{"compound": "Si-I", "system": "Ga–Mn defect pair (Ga_Si–Mn_i), charge +1, spin 5/2, about C3v symmetry, nucleus: Si with 4 Si at 2.34 to 2.42 Å and 1 Mn at 2.52 Å, 2.52 Å from the atom with the most spin, mean of 3 alike", "method": "hybrid DFT (HSE06)", "remark": "the isotropic part lacks core polarization", "²⁹Si principal hyperfine coupling constant (smallest in magnitude) [MHz]": 3.15, "²⁹Si principal hyperfine coupling constant (intermediate in magnitude) [MHz]": 3.16, "largest-magnitude principal value of the ²⁹Si hyperfine tensor [MHz]": 5.56}
{"compound": "HfZrO4", "space_group": "Pc", "system": "F–La defect pair (FO–LaHf), polar orthorhombic phase, Hf and Zr in alternate (001) planes, charge -1, spin 1/2, on the O site with 1 Hf and 2 Zr at a mean 2.11 Å, about C1 symmetry, nucleus: Hf with 7 O at 2.05 to 2.23 Å, 3.38 Å from the atom with the most spin", "method": "PBEsol on HSE06 geometries", "site spin magnetisation (Voronoi-cell integration) [electrons]": 0.022}
{"compound": "the aqueous cleavage of the Si-Si bond of SiF2-Si on an edge of a ten-atom cage cut from silicon and capped with H, as on a (100) face (a cluster model of silicon) by NH2O⁻", "system": "3 further explicit waters, etchant at 1 mol/L, associative path", "method": "PBE0-D3(BJ)/SMD//B3LYP-D4", "remark": "this method missed its lab check", "G(product complex) − G(separated reactants) at 25 °C [kJ mol⁻¹]": -113.3}
{"compound": "IrO2", "space_group": "P42/mnm", "system": "dissolved Na, rich limits set by the pure elements or spontaneous vacancies, ignoring other compounds", "method": "optB86b-vdW on r2SCAN geometries", "remark": "not checked against measurements", "Ir-rich equilibrium activation enthalpy of interstitial diffusion, with its most stable site as the zero of energy [eV]": 1.79, "O-rich equilibrium activation enthalpy of interstitial diffusion, with its most stable site as the zero of energy [eV]": 4.62}
{"compound": "(001) face of monoclinic HfO2, reconstructed while bare and then modified by O-to-S exchange at 2.8 per nm²", "system": "recoil ejection of HfS from the surface, HfS (bridging ligands included) given a 18.43 eV kick normal to and out of the surface, 4 Hf-O, 1 Hf-S and 1 S-Hf bonds to the surface, Hf lying 1.16 Å below the top atom, 1.06 nm² lateral cell, 0 K, one MD run, desorbing fragment = kicked atoms with retained ligands, minus any that broke loose", "method": "r2SCAN molecular dynamics", "total on-site magnetic moment of the departing fragment's atoms at 128.03 fs [μ_B]": 0.00, "total on-site magnetic moment of the departing fragment's atoms at 161.03 fs [μ_B]": 0.00, "total on-site magnetic moment of the departing fragment's atoms at 201.88 fs [μ_B]": 0.00, "total on-site magnetic moment of the departing fragment's atoms at 247.37 fs [μ_B]": 0.00}
{"compound": "reaction Ni(CO)4* → Ni(CO)3* + CO* on Ni-terminated δ-Ni2Si(100) (axes b < a < c) precovered with 3.8 CO per nm²", "system": "1.05 nm² of surface per periodic cell", "method": "r2SCAN+rVV10//rev-vdW-DF2", "remark": "the same calculation in rev-vdW-DF2 missed its lab check on clean surfaces' barriers; the layer rearranges into a higher form than its reference, and a lower one may exist; only an estimate, as no saddle converged", "transition-state energy referenced to the vapor-phase reactant [eV]": -1.81}
{"compound": "amorphous In-Ga-Zn oxide (In:Ga:Zn = 5:1:6)", "system": "O atom (bonded to 1 In and 3 Zn at 1.95 to 2.35 Å), defect-free, quenched sample 7", "method": "DFT (r2SCAN)", "remark": "such values missed their lab check; a learned potential made the glass", "¹⁷O C_Q [MHz]": 3.77, "electric field gradient asymmetry parameter": 0.70}
{"compound": "wurtzite ZnO", "space_group": "P6_3mc", "system": "Sr substituting for Zn (SrZn), isotropic average, with 1e20 neutral defects per cm³", "method": "r2SCAN + T-matrix and Boltzmann transport", "remark": "this method missed its lab check", "lattice thermal conductivity at 300 K with defect scattering from the mass difference only [W/m-K]": 46.3, "phonon thermal conductivity at 300 K with defect-induced force-constant changes but no mass difference [W/m-K]": 31.2}
{"compound": "aqueous cleavage of the Ge-Ge bond of GeH3-GeH3 (a cluster model of germanium) by OH⁻ with N(CH3)4⁺", "system": "direct mechanism with no adduct intermediate, 3 additional explicit waters, preformed etchant complex at 1 mol/L", "method": "ωB97M-V/SMD//B3LYP-D4", "remark": "this method missed its lab check; a structure keeps a stray imaginary mode", "G_rel of the 2nd TS (H transfer, 25 °C, reference: reactants at infinite separation) [kJ mol⁻¹]": 99.8}
{"compound": "amorphous GaZnO_x (Ga/Zn = 1/1)", "system": "O atom (bonded to 1 Ga and 3 Zn at 1.87 to 2.21 Å), quenched, defect-free, sample ID 5", "method": "DFT (r2SCAN)", "remark": "such values missed their lab check; a learned potential made the glass", "¹⁷O C_Q [MHz]": -3.17, "electric field gradient asymmetry parameter": 0.53}
{"compound": "an O vacancy holding two H in amorphous InGaZnO4 of low density (4.75 g/cm³)", "system": "mean over sites", "method": "DD-PBE0 + transition-state theory with r2SCAN prefactors", "remark": "a learned potential made the glass; not checked against measurements", "log10 of the hop rate (s⁻¹) for the lowest-barrier H jump between metal atoms, charge state 0, 100 °C": 2.5, "log10 of the hop rate (s⁻¹) for the lowest-barrier H jump between metal atoms, charge state 0, 250 °C": 5.6, "log10 of the hop rate (s⁻¹) for the lowest-barrier H jump between metal atoms, charge state 0, 400 °C": 7.3}
{"compound": "(111)-oriented polar orthorhombic ZrO2 (space group Pca2_1) between short-circuited (0001)-oriented ruthenium electrodes", "system": "6 cation planes thick, hcp Ru strained to fit the film, abrupt single-domain model, polarization counted from cubic fluorite, with 1 O removed for each outermost cation at its top interface, polarized away from the top interface", "method": "RPBE on r2SCAN+rVV10 geometries", "remark": "not checked against measurements", "out-of-plane electric field in the film (negative when opposite to the polarization) [MV/cm]": 2.3}
{"compound": "amorphous 3:1:1 indium-gallium-zinc oxide", "system": "O atom (bonded to 2 In and 1 Ga at 1.84 to 2.18 Å), quenched, defect-free, sample ID 6", "method": "DFT (r2SCAN)", "remark": "such values missed their lab check; a learned potential made the glass", "¹⁷O C_Q [MHz]": 3.77, "electric field gradient asymmetry parameter": 0.81}
{"compound": "MoBr4 adsorbed on NH-precovered Mo(110) with 10.7 NH per nm²", "system": "1.12 nm² of surface per periodic cell", "method": "r2SCAN+rVV10//rev-vdW-DF2", "remark": "the same calculation in rev-vdW-DF2 missed its lab check on clean surfaces; an adsorbed state may be short-lived; it may split as it lands; the clean surface was searched harder than the layer", "shift in adsorption energy vs. the clean surface (positive if weaker) [eV]": 3.48}
{"compound": "HfO2/GaN(0001) interface with a nearby oxygen vacancy", "system": "3.5 Å into amorphous HfO2 from interface 2 (N face, (000-1), of GaN), site bonded to 4 Hf", "method": "hybrid DFT (HSE06)", "remark": "one site in one model; one charge is only metastable; includes a wider rearrangement of the stack; a nearby site is lower; a lower state of another sort isn't counted; not converged with the cell's size; a lower structure may be missing; this method missed its lab check; includes rebonding", "optical (vertical) defect level for charge +1 → +2, referenced to the valence band edge of GaN [eV]": 1.89, "structural relaxation energy after vertical charging, q = +1 to q = +2 [eV]": 2.91, "mass-weighted atomic displacement on charge capture or emission, ΔQ (+2/+1) [amu^½ Å]": 24.9}
{"compound": "β-Ga2O3", "system": "Ti–H defect pair (Ti_Ga–H_i), charge +1, spin 1/2, on the Ga site with 6 O at a mean 2.00 Å, about C1 symmetry, nucleus: Ga with 4 O at 1.83 to 1.86 Å, 3.33 Å from the atom with the most spin", "method": "r2SCAN on HSE06 geometries", "site spin magnetisation (Voronoi-cell integration) [electrons]": 0.003}